CsBrF<sub>2</sub> (Pnnm), under biaxial strain of +1.5% in the (010) plane, other dimensions fixed by SevenNet-0 (machine-learned potential) (remark: doubtful: it relaxed to a cell whose proportions differ from the given one's by over 8%) → E<sub>strain</sub> 1.045 meV/atom, mean in-plane normal stress in the tension-positive convention 0.354 GPa
beta-cristobalite-type GeO2 (I-42d), -1.2% uniaxial strain along [001] by PET-MAD-S 1.6+D3(BJ) (machine-learned potential) → E<sub>strain</sub> 0.223 meV/atom, longitudinal stress in uniaxial tension (+) or compression (−) -0.373 GPa
vacancy-ordered double perovskite rubidium hexachlorostannate (Fm-3m), ε_[001] = +2%, uniaxial by r2SCAN+D3(BJ) → E<sub>strain</sub> 0.601 meV/atom, longitudinal stress in uniaxial tension (+) or compression (−) 0.353 GPa
Sn<sub>3</sub>Si<sub>2</sub>Ge (Imm2), under biaxial strain of -1.5% in the (001) plane, other dimensions fixed by PET-OMat-S+D3(BJ) (machine-learned potential) → E<sub>strain</sub> 4.901 meV/atom, mean in-plane normal stress in the tension-positive convention -1.988 GPa
CoB (cobalt monoboride) (Pnma), (010)-plane biaxial strain: -3% by MACE-MPA-0 (machine-learned potential) → E<sub>strain</sub> 16.78 meV/atom, mean in-plane normal stress in the tension-positive convention -12.37 GPa
YSeI (Pmmn), -1% biaxial strain in the (001) plane by DFT (LDA) → E<sub>strain</sub> 1.791 meV/atom, mean in-plane normal stress in the tension-positive convention -0.879 GPa
KNaPb<sub>2</sub>Br<sub>6</sub> (R3), ε_[1-100] = +2.4%, uniaxial by DFT-PBEsol → E<sub>strain</sub> 0.767 meV/atom, longitudinal stress in uniaxial tension (+) or compression (−) 0.296 GPa
In3Ga2P2Sb3 (R3m), +1% uniaxial strain along [0001] by DFT-PBEsol → E<sub>strain</sub> 0.811 meV/atom, longitudinal stress in uniaxial tension (+) or compression (−) 0.912 GPa
pyrite-type tin dioxide (Pa-3), shear strain of +1.5% between the [110] and [001] directions by DFT (LDA) → E<sub>strain</sub> 0.914 meV/atom, σ<sub>shear</sub> 1.757 GPa
LaPtI (P-3m1), (0001)-plane biaxial strain: +2.25% by rVV10 → E<sub>strain</sub> 6.018 meV/atom, mean in-plane normal stress in the tension-positive convention 1.276 GPa
rhombohedral bismuth selenide (R-3m), ε_[11-20] = +1.2%, uniaxial by r2SCAN+D3(BJ) → E<sub>strain</sub> 0.833 meV/atom, longitudinal stress in uniaxial tension (+) or compression (−) 0.767 GPa
PbCdSn2Se4 (Pmmm), +2.25% shear strain between [100] and [010] by LAK → E<sub>strain</sub> 0.801 meV/atom, σ<sub>shear</sub> 0.395 GPa
SiO<sub>2</sub> (silica) (C222<sub>1</sub>), ε_[001] = +3%, uniaxial by PET-MAD-S 1.6 (machine-learned potential) → E<sub>strain</sub> 2.229 meV/atom, longitudinal stress in uniaxial tension (+) or compression (−) 1.453 GPa
Cd<sub>2</sub>SnGeP<sub>4</sub> (I-4), (100)-plane biaxial strain: +3.6% by DFT (r2SCAN) → E<sub>strain</sub> 17.52 meV/atom, mean in-plane normal stress in the tension-positive convention 3.139 GPa
half-Heusler ZrPdSn, under biaxial strain of +2% in the (111) plane, other dimensions fixed by DFT-PBEsol → E<sub>strain</sub> 14.79 meV/atom, mean in-plane normal stress in the tension-positive convention 5.620 GPa
CdSiBi<sub>2</sub> (I-42d), ε_[100] = +2%, uniaxial by DFT-PBEsol → E<sub>strain</sub> 1.316 meV/atom, longitudinal stress in uniaxial tension (+) or compression (−) 0.651 GPa
NaZnSeH (R-3m), (11-20)-plane biaxial strain: -0.75% by DFT-PBEsol → E<sub>strain</sub> 0.420 meV/atom, mean in-plane normal stress in the tension-positive convention -0.503 GPa
chalcopyrite copper gallium diselenide (I-42d), (100)-plane biaxial strain: +0.5% by r2SCAN+D4 → E<sub>strain</sub> 0.296 meV/atom, mean in-plane normal stress in the tension-positive convention 0.439 GPa
scheelite-type CaMoO4 (I41/a), +2% biaxial strain in the (001) plane by DFT (LDA) → E<sub>strain</sub> 5.778 meV/atom, mean in-plane normal stress in the tension-positive convention 3.616 GPa
Si<sub>2</sub>CSn (Fmm2), (001)-plane biaxial strain: +3.6% by optB88-vdW → E<sub>strain</sub> 27.28 meV/atom, mean in-plane normal stress in the tension-positive convention 5.879 GPa
Sc3InN4 (I4/mmm), -2% uniaxial strain along [001] by PET-OMAD-S (machine-learned potential) → E<sub>strain</sub> 4.691 meV/atom, longitudinal stress in uniaxial tension (+) or compression (−) -6.622 GPa
Mo2SSe2Te (Pm), +2% biaxial strain in the (001) plane, other dimensions held by DFT (LDA) → E<sub>strain</sub> 10.70 meV/atom, mean in-plane normal stress in the tension-positive convention 4.300 GPa
MnP-type NiSi (Pnma), -1% biaxial strain in the (100) plane by GFN1-xTB (tight binding) (remark: doubtful: it relaxed to a cell whose proportions differ from the given one's by over 8%) → E<sub>strain</sub> 0.729 meV/atom, mean in-plane normal stress in the tension-positive convention -1.155 GPa
Na2SrPbCl6 (R3), +3.38% shear strain between [11-20] and [1-100] by PET-OMat-S (machine-learned potential) → E<sub>strain</sub> 0.862 meV/atom, σ<sub>shear</sub> 0.264 GPa
BaGaAlSe<sub>4</sub> (P4/nbm), (001)-plane biaxial strain: +1.5% by r2SCAN+D3(BJ)-ATM+SOC → E<sub>strain</sub> 2.411 meV/atom, mean in-plane normal stress in the tension-positive convention 0.875 GPa
BeCu<sub>2</sub>BrCl<sub>3</sub> (Cm), (010)-plane biaxial strain: -1.6% by GFN1-xTB (tight binding) → E<sub>strain</sub> 1.772 meV/atom, mean in-plane normal stress in the tension-positive convention -0.782 GPa
Cs<sub>2</sub>Li<sub>3</sub>At<sub>5</sub> (C2/m), under biaxial strain of +3.6% in the (100) plane, other dimensions fixed by DFT (r2SCAN) → E<sub>strain</sub> 7.247 meV/atom, mean in-plane normal stress in the tension-positive convention 0.691 GPa
Zr<sub>2</sub>Co<sub>2</sub>Ag (Immm), under biaxial strain of +1.5% in the (001) plane, other dimensions fixed by PET-OMat-S (machine-learned potential) → E<sub>strain</sub> 6.914 meV/atom, mean in-plane normal stress in the tension-positive convention 4.291 GPa
NiB (Cmcm), -1.5% uniaxial strain along [010] by MACE-MPA-0 (machine-learned potential) → E<sub>strain</sub> 2.088 meV/atom, longitudinal stress in uniaxial tension (+) or compression (−) -5.684 GPa
wurtzite magnesium telluride, under biaxial strain of +3% in the (0001) plane, other dimensions fixed by DFT (r2SCAN) → E<sub>strain</sub> 15.67 meV/atom, mean in-plane normal stress in the tension-positive convention 2.339 GPa
Al<sub>2</sub>CO (aluminum monoxycarbide) (R-3m), (11-20)-plane biaxial strain: +2% by DFT-PBEsol → E<sub>strain</sub> 10.02 meV/atom, mean in-plane normal stress in the tension-positive convention 7.760 GPa
Mg<sub>2</sub>Cd<sub>2</sub>Hg<sub>2</sub>TeS<sub>5</sub> (C2), ε_[010] = -1.5%, uniaxial by DFT-PBEsol → E<sub>strain</sub> 0.397 meV/atom, longitudinal stress in uniaxial tension (+) or compression (−) -0.323 GPa